r²SCAN+rVV10 run on hydroxylated anatase TiO₂(001) surface (4.7 terminal OH/nm²), Cl atom (in Cl2Ti; bonded to Ti; accepting an H bond from O; one of 2 alike) of the adsorbed product of the step O-H* + O-TiCl3* → (O)2TiCl2* + HCl (earlier: TiCl4 binds at O-H and loses Cl as HCl), adsorption density 0.78 nm⁻² (remark: the real surface's full reconstruction is left out; the product may have lower forms) finished: bond length Cl-Ti = 2.22 Å, hydrogen-bond length from H to its acceptor (accepted from O) = 2.50 Å, height above the adsorbate-free surface's top heavy atom = 2.4 Å
rev-vdW-DF2 run on the reaction Al(CH3CH(CH2)CH3)2(N(CH3)2)* → Al(CH3CH(CH2)CH3)2* + N(CH3)2* on Al-terminated γ-TiAl(110) (remark: this method missed its lab check) finished: activation barrier from the adsorbed reactant = 0.63 eV, energy of the transition state relative to the gas-phase reactant = -1.24 eV
optB88-vdW//r²SCAN+rVV10 run on (101) face of α-cristobalite (SiO₂) bearing 4.9 chlorine atoms per square nanometer, reaction HfCl4 → HfCl3* + Cl* (opening one of the surface's Si-O bonds), 1.63 nm² supercell (remark: r2SCAN+rVV10 missed its lab check on barriers) finished: activation barrier (from the adsorbed state) = 2.44 eV, transition-state energy (relative to the separated reactants) = 1.96 eV
hybrid DFT (HSE06) run on monoclinic HfO2 (P21/c), Pd on Hf's site, net spin 2 μB at charge +2 and 1 μB at charge +1 finished: mass-weighted displacement ΔQ between the charge states (+2/+1) = 3.17 amu^½ Å, largest displacement of an atom between the charge states (+2/+1) = 0.16 Å
r²SCAN on r²SCAN+rVV10 geometries run on bare α-Al2O3(0001), surface Al atom (bonded to 3 O, and to N of the adsorbate; 0.3 Å above the adsorbate-free surface's top heavy atom; one of 3 alike) beside intact adsorbed Zr(NEtMe)4, coverage 0.73 per nm² finished: Bader charge of Al (ground state) = 2.46 e, Bader charge of Al (with the core hole, counting its charge) = 2.92 e, range of the initial-state Al 2p3/2 shifts over the like atoms (highest less lowest) = 0.05 eV
RPBE-D3//r²SCAN+rVV10 run on (benzene)(1,3-cyclohexadiene)ruthenium adsorbed on β-Si3N4(0001) with 6.0 NH2 and 6.0 NH per nm², coverage 0.67 per nm², intact (remark: not checked against measurements) finished: adsorption energy (negative if bound) = -0.68 eV
ωB97M-V//ωB97X-D3(BJ) run on gas-phase dissociation Mo(O)MeCl⁻ → MoOCl⁻ + CH3 (remark: not checked against measurements; a ground state's spin is unsure) finished: dissociation energy at 0 K = 2.93 eV
r²SCAN+rVV10 run on hydroxylated monoclinic ZrO2(-111), with 4.5 bridging OH per nm², band of the O-H stretch of OH bonded to two Zr (the lower in wavenumber of 2 such; one mode per cell) at the reacting site after the step O-H* + MoO2Cl2 → O-MoO2Cl* + HCl, 1.3 nm² cell (remark: not checked against measurements; the product may have lower forms) finished: infrared intensity (per cell, field normal to the surface) = 11 km/mol